Calculated properties

We ran r²SCAN+rVV10 on Sr2MgZnBi4 (I-4m2) and found that its Zn 3d electron count per atom (filled states) is 10, its E_F-referenced center of mass of the occupied Zn 3d partial DOS is -7.80 eV, its Bi 6s electron count per atom (filled states) is 1.8, its E_F-referenced center of mass of the occupied Bi 6s partial DOS is -10.92 eV, its Bi 6p electron count per atom (filled states) is 4.2 and its E_F-referenced center of mass of the occupied Bi 6p partial DOS is -2.37 eV.

We ran r²SCAN+U+rVV10 on TiIn2CsBr6 (Cm) and found that its VB1–VB2 splitting in the spin channel of the VBM is 0.91 eV.

When IrNb2Ta3 (Cmmm) is calculated with r2SCAN, the DOS(E_F) (with SOC) is 0.48 per eV per atom and the E_coh with spin-orbit coupling is 7.27 eV/atom.

When PtCs6Sb2 (R-3m) is calculated with r²SCAN+rVV10, the theoretical band gap in the presence of spin-orbit coupling is 0.00 eV.

When ZnCuLa2Si2 (P-6m2) is calculated with r2SCAN, the theoretical VBM–CBM gap is 0.0 eV.

We ran r2SCAN on Ru2GeP (P2_1/c) and found that its interband contribution to ε_2 at 0.5 eV is 16, its interband contribution to ε_2 at 0.75 eV is 26, its interband contribution to ε_2 at 1 eV is 28, its interband contribution to ε_2 at 1.25 eV is 23, its interband contribution to ε_2 at 1.5 eV is 16 and its interband contribution to ε_2 at 2 eV is 15.

We ran r²SCAN+rVV10 on C10H9N3OS (P-1) and found that its shortest H–N distance is 1.02 Å, its shortest C–H distance is 1.07 Å, its shortest C–O distance is 1.25 Å, its shortest C–N distance is 1.33 Å, its C–C nearest-neighbor distance is 1.37 Å and its N–N nearest-neighbor distance is 1.38 Å.

We ran HSE06 on C4H18Cl6Hg3N2O2S2 (P-1) and found that its theoretical VBM–CBM gap is 4.0 eV.